First-principles data

compound	space group	functional	remark	ω$_{max}$(Γ) [cm-1]
Co2VSi	Fm-3m	DFT (LDA)	without LO-TO splitting	338
L12 NbZn$_{3}$	-	DFT-PBEsol	without LO-TO splitting	251